Calculated properties

gaseous VEt3(OH) (name: triethyl(hydroxo)vanadium) was studied in r2SCAN-D4//ωB97X-D3(BJ) (remark: not checked against measurements), where its IE_v equals 6.78 eV, its adiabatic IE equals 6.47 eV, its vertical EA equals 0.56 eV, its EA (adiabatic) equals 1.06 eV and its vertical detachment energy of the anion equals 1.44 eV.
gaseous Pd(NH2)(hfac) (name: amido(hexafluoroacetylacetonato)palladium) was studied in PBE0-D3(BJ)//ωB97X-D3(BJ) (remark: not checked against measurements), where its IE_v equals 8.99 eV, its adiabatic IE equals 8.21 eV, its vertical EA equals 1.82 eV, its EA (adiabatic) equals 2.35 eV and its vertical detachment energy of the anion equals 2.93 eV.
Within ωB97M-V//ωB97X-D3(BJ), gaseous Cr(CO)5(SMe2) (name: pentacarbonyl(dimethyl sulfide)chromium) (remark: not checked against measurements; the double hybrid and the other functionals disagree) is found to have an IE_v of 7.28 eV.
gaseous SbCl3(OMe2) (name: trichloro(dimethyl ether)antimony) was studied in ωB97M-V//ωB97X-D3(BJ) (remark: not checked against measurements), where its IE_v equals 9.94 eV, its adiabatic IE equals 9.32 eV, its vertical EA equals 0.12 eV, its EA_ad (anion is a loosely bound fragment complex) equals 1.71 eV and its E(neutral) − E(anion) at the optimised anion geometry (weakly bound fragments) equals 3.80 eV.
gaseous Rh(CO)(NO) (name: carbonyl(nitrosyl)rhodium) was studied in B2GP-PLYP-D3(BJ)//ωB97X-D3(BJ) (remark: not checked against measurements; this method's vertical and adiabatic electronic energies are in an impossible order, so at least one is poor), where its IE_v equals 9.04 eV.
gaseous SeH(OSiMe3) (name: hydrido(trimethylsiloxo)selenium) was studied in B2GP-PLYP-D3(BJ)//ωB97X-D3(BJ) (remark: not checked against measurements), where its IE_v equals 8.78 eV, its adiabatic IE equals 8.18 eV, its EA (adiabatic) equals 0.97 eV and its vertical detachment energy of the anion equals 3.12 eV.
Within CCSD(T)//ωB97X-D3(BJ), gaseous Co(CO)(NO)(N2) (name: carbonyl(dinitrogen)(nitrosyl)cobalt) is found to have an IE_v of 7.50 eV.
Within r2SCAN-D4//ωB97X-D3(BJ), gaseous Zr(tBu)(OMe)3 (name: (tert-butyl)trimethoxozirconium) (remark: not checked against measurements) is found to have an IE_v of 7.26 eV and an adiabatic IE of 6.53 eV.
Within PBE0-D3(BJ)//ωB97X-D3(BJ), gaseous YH(NEtMe)2 (name: bis(ethylmethylamido)hydridoyttrium) (remark: not checked against measurements) is found to have an IE_v of 7.23 eV, an adiabatic ionization energy (AIE) including structural rearrangement of the cation of 6.84 eV, a vertical EA of 0.27 eV, an EA (adiabatic) of 0.54 eV and a vertical detachment energy of the anion of 0.77 eV.
gaseous P(NH2)(NHtBu)2 (name: aminobis(tert-butylamino)phosphine) was studied in r2SCAN-D4//ωB97X-D3(BJ) (remark: not checked against measurements), where its IE_v equals 7.47 eV and its adiabatic IE equals 6.50 eV.
gaseous TaF4(NHMe) (name: tetrafluoro(methylamido)tantalum) was studied in CCSD(T)//ωB97X-D3(BJ) (remark: not checked against measurements), where its IE_v equals 10.54 eV, its adiabatic IE equals 9.39 eV, its vertical EA equals 0.23 eV, its EA (adiabatic) equals 0.76 eV and its vertical detachment energy of the anion equals 1.39 eV.
gaseous As(NEt2)2(OH) (name: bis(diethylamino)(hydroxy)arsine) was studied in B2GP-PLYP-D3(BJ)//ωB97X-D3(BJ) (remark: not checked against measurements), where its IE_v equals 7.70 eV and its adiabatic IE equals 7.18 eV.
Within PBE0-D3(BJ)//ωB97X-D3(BJ), gaseous V(SMe)4 (name: tetrakis(methanethiolato)vanadium) (remark: not checked against measurements; the double hybrid and the other functionals disagree) is found to have an IE_v of 7.81 eV and an adiabatic IE of 7.40 eV.
Within CCSD(T)//ωB97X-D3(BJ), gaseous AlF3(py) (name: trifluoro(pyridine)aluminium) (remark: not checked against measurements) is found to have an IE_v of 11.16 eV, an adiabatic IE of 10.72 eV, a vertical EA of 0.62 eV, an EA (adiabatic) of 1.13 eV and a vertical detachment energy of the anion of 1.41 eV.
Within PBE0-D3(BJ)//ωB97X-D3(BJ), gaseous CoCp(NCMe) (name: (acetonitrile)(cyclopentadienyl)cobalt) (remark: not checked against measurements; a ground state's spin is unsure) is found to have an IE_v of 6.89 eV, an adiabatic ionization energy (AIE) including structural rearrangement of the cation of 5.77 eV and a vertical EA of 0.09 eV.
gaseous LaCl2(OEt) (name: dichloro(ethoxo)lanthanum) was studied in r2SCAN-D4//ωB97X-D3(BJ) (remark: not checked against measurements), where its IE_v equals 9.34 eV, its adiabatic IE equals 8.92 eV, its vertical EA equals 1.00 eV, its EA (adiabatic) equals 1.06 eV and its vertical detachment energy of the anion equals 1.18 eV.